Nb2CuSi2 in Immm, (100) surface, 12.8 Å film | r²SCAN+SOC | work function 4.33 eV
Mg2PtPd3 in Cmmm, (010) surface, 12.1 Å film | r²SCAN | work function 4.46 eV
Cd2SnS2Se in P3m1, (11-20) surface, 5.9 Å film | r²SCAN | work function 4.46 eV
GaAlGe, (110) film, about 11 Å thick (on the ordered crystal's own axes) | MS0 | work function 4.34 eV